Simulation summary

When the (110) surface of TiFe2Al in Fm-3m (6.1 Å film) is calculated with MACE-MPA-0 (machine-learned potential), the surface energy σ is 2.34 J/m2.

We ran LDA on La2O3-type U$_2$N$_3$(0001) (d$_{slab}$ = 11.3 Å) (remark: doubtful: it includes the strain energy of another functional's geometry) and found that its surface energy σ is 1.56 J/m2.

We ran HSE12s on monoclinic Sr$_3$Ir$_2$Ga$_4$(010) in C2/m (d$_{slab}$ = 4.5 Å) (remark: doubtful: it includes the strain energy of another functional's geometry) and found that its surface energy σ is 0.76 J/m2.

We ran rMS-RPBEl on tetragonal Mg$_5$Zr$_4$(101) in I4/mmm (d$_{slab}$ = 7.6 Å) (remark: doubtful: it includes the strain energy of another functional's geometry) and found that its surface energy σ is 1.37 J/m2.

We ran HSE06 on tetragonal AuCu$_2$(110) in I4/mmm (d$_{slab}$ = 8.6 Å) (remark: doubtful: it includes the strain energy of another functional's geometry) and found that its surface energy σ is 1.06 J/m2.

When orthorhombic K$_2$PdS$_2$(100) in Immm (d$_{slab}$ = 7.2 Å) is calculated with r2SCAN+D3(BJ), the surface energy σ is 1.03 J/m2.

When hexagonal ZrRh$_3$Ge$_2$(10$\bar{1}$0) in P6$_3$/mmc (d$_{slab}$ = 7.3 Å) is calculated with LDA (remark: doubtful: it includes the strain energy of another functional's geometry), the surface energy σ is 2.28 J/m2.

We ran HSE06 on tetragonal NbGa(110) in I4$_1$/amd (d$_{slab}$ = 7.7 Å) (remark: doubtful: it includes the strain energy of another functional's geometry) and found that its surface energy σ is 1.83 J/m2.